Calculated properties

A neutral Br vacancy in Ag2RhBr6 (space group P-31m) (27-atom cell) was studied in HSE06+D3(BJ), where its density of states within about 0.4 eV of the Fermi energy equals 0.584 states/eV per atom.
Within PBEsol, the (1 1 0) facet of Al2AsBi (space group I-42d, #122) (8.5 Å film) is found to have an EA of 4.17 eV.
Within PET-OMAD-S (machine-learned potential), Cu3SbTe4 (space group I-42m, #121) is found to have an elastic constant C44 of 23.84 GPa, a highest phonon frequency at q = 0 for the cell used in the calculation of 187.0 cm⁻¹, a Hill-averaged Poisson ratio of 0.359, a vL (polycrystal) of 3.528 km s⁻¹, a polycrystalline shear wave velocity of 1.656 km s⁻¹ and a ΘD (elastic) of 184.1 K.
Mn3PtNi4 (space group Cmmm, #65) was studied in r²SCAN, where its average volume per atom equals 12.4 Å³ per atom.
The (11-20) facet of Nb2CP (space group P63/mmc, #194) (8.2 Å film) was studied in r²SCAN, where its specific surface energy equals 2.58 J/m².
K3Na3Nb8P5O35 (space group R32, #155) was studied in HSE06 (remark: doubtful: it includes the strain energy of another functional's geometry), where its formation energy per atom equals -2.61 eV/atom.
A neutral Au vacancy (next to 1 Au and 7 In) in Au3In4 (space group C2/m) (28-atom cell, Au-rich) was studied in HSE06 (remark: doubtful: it includes the strain energy of another functional's geometry), where its formation energy E_f equals 1.20 eV.
Within LDA, neutral antisite aluminum on the indium sublattice in InAl3As4 (space group P3m1, #156) (32-atom cell, from the pure elements) (remark: doubtful: it includes the strain energy of another functional's geometry) is found to have a formation energy E_f of -0.56 eV.
Within rev-vdW-DF2, monoclinic Ba2CoSi2O7 is found to have a computed largest energy gap near the Fermi level of 0.789 eV and a computed gap between the highest occupied and lowest unoccupied levels of 0.789 eV.
A neutral titanium vacancy (6-fold site) in Ti3InN2 (space group P63/mmc, #194) (48-atom cell, from the pure elements) was studied in OFR2 (remark: doubtful: it includes the strain energy of another functional's geometry), where its formation energy E_f equals 3.22 eV.
A freestanding sheet of ZrSn2S6 (space group P-31m, #162) (2 layers) was studied in HSE06+D3, where its computed smallest valence-to-conduction band gap at the same k-point equals 1.880 eV.
Within r2SCAN+rVV10, the (1 1 0) facet of ScHfRuCo (space group F-43m, #216) (6.7 Å film) is found to have a specific surface energy of 2.55 J/m².
The (0 1 0) facet of ZrPtGe (space group Pnma, #62) (7.9 Å film) was studied in r²SCAN, where its specific surface energy equals 2.12 J/m².
Within r²SCAN, a calcium-for-rubidium substitution (10-fold site) in Rb3As2 (space group C2/c, #15) (1 in 18) is found to have a density of states within about 0.4 eV of the Fermi energy of 0.745 states/eV per atom.
The (1 1 0) facet of Co4NiAl5 (space group P4/mmm, #123) (4.0 Å film) was studied in r²SCAN, where its vacuum work function equals 4.82 eV.
Within PBEsol, an antimony-for-tin substitution in Ru4Zn2SnGe (space group P4/mmm, #123) (1 in 4) is found to have a density of states within about 0.4 eV of the Fermi energy of 0.870 states/eV per atom.